At the ωB97M-V/SMD//B3LYP-D4 level, the aqueous reaction of H3PO4 with the Al-silicate model cluster [Al(OH)3-OSi(OH)3]⁻ to break the Al-O bond (microsolvated by 3 additional H2O, etchant at 1 M, associative route (new group binds the metal first), not the lowest identified) (remark: this method missed its lab check; the metal has fewer neighbors than in many solids, so may react far more easily than its film; the metal may hold too few waters; ωB97M-V's barriers on metals are below measured ones; forms with a further bridge, which can be much lower, were left out) shows a Gibbs energy barrier at 25 °C (largest rise from the reactants or any minimum reached first) of 44.1 kJ/mol. According to RPBE//rev-vdW-DF2, *CH3CO → *CH2CO + *H over Ir(111) has an activation barrier from the adsorbed reactant of 1.19 eV. According to r²SCAN with HSE06 band edges, C replacing In in ordered In0.125Al0.875N (Cm) (chemically ordered alloy, elemental reservoirs (Δμi = 0 for all species)) (remark: not checked against measurements) has a formation energy with Fermi level in mid gap of 2.71 eV and a most stable charge with Fermi level in mid gap of 1 e. According to HSE06, interstitial K in zinc-blende InP (F-43m) has a distance from the K atom to its nearest neighbour, In (charge +1) of 2.83 Å. At the r²SCAN+rVV10 level, boron-doped wurtzite Al0.67Sc0.33N (2.08% of cation sites) (stress-free, Al31Sc16BN48 SQS supercell, one configuration, monodomain) shows a clamped-ion piezoelectric constant e33 of -0.49 C/m², an internal-strain part of the piezoelectric constant e33 of 3.16 C/m² and a clamped-ion elastic constant C33 of 369 GPa. According to transition-state theory on RPBE with r²SCAN+rVV10's prefactor, Ag adatom on Ag(1 ML)/Mo(110), pseudomorphic (remark: not checked against measurements; the clean slab's structure differs between functionals; the added element's arrangement is assumed; only a scale, as the barrier is under 3 kT) has a rate per path of hopping in the easiest direction (400 °C) of 1.1e+11 s⁻¹. According to optB88-vdW//rev-vdW-DF2, the reaction Rh(acac)* + O* → Rh* + CH3C(O)2CHC(CH3)O* on Rh(211) (acac: acetylacetonate) (remark: the same calculation in rev-vdW-DF2 missed its lab check) has an activation barrier from the separately adsorbed reactants of 1.58 eV. At the r²SCAN ΔSCF on r²SCAN+rVV10 geometries level, a C atom (bonded to H and 2 C; one of 5 alike) of intact adsorbed aniline on clean monoclinic HfO2(001) surface (adsorbed at an areal density of 0.95/nm²) (remark: its lab check passed, but had no case like this; the surface is metastable, as it has a lower form) shows a core-level C 1s binding energy (from the vacuum level of the adsorbate-free surface, calibrated to one measured line) of 290.32 eV. At the r²SCAN-D4//ωB97X-D3(BJ) level, the gas-phase dissociative electron attachment e⁻ + ZnMe(StBu) → ZnMe⁻ + StBu (remark: not checked against measurements) shows a thermochemical threshold energy at 0 K of 2.68 eV. At the harmonic transition-state theory on RPBE//rev-vdW-DF2 level, the reaction SiH4* + F* → SiH3* + HF* on Si-terminated tetragonal MoSi2(112) shows a log10 of the forward rate constant in s⁻¹ (200 °C, per site at unit coverages) of -9.5, a log10 of the forward rate constant in s⁻¹ (300 °C, per site at unit coverages) of -5.9, a log10 of the forward rate constant in s⁻¹ (400 °C, per site at unit coverages) of -3.3 and a log10 of the backward rate constant in s⁻¹ (300 °C, per site at unit coverages) of 1.5. At the LDA level, wurtzite-type AlN with zinc substituted on 25% and tin on 25% of the cation sites (stress-free, Al24Zn12Sn12N48 SQS supercell, one configuration, monodomain) (remark: the same calculation in r2SCAN+rVV10 missed its lab check) shows a piezoelectric constant d33 of 6.3 pm/V, a piezoelectric constant d31 of -3.0 pm/V, a piezoelectric constant d15 of -5.5 pm/V and a piezoelectric constant d33,f of a clamped film (along c) of 4.40 pm/V. At the PBE0-D3(BJ) level, gaseous PCl2Br shows a dipole moment of 0.45 D, a HOMO energy of -8.08 eV, a theoretical HOMO-LUMO gap of 6.26 eV, a zero-point energy of 11.8 kJ/mol, a standard entropy at 298 K of 333 J/(mol K) and a harmonic wavenumber of the strongest infrared band of 508 cm-1.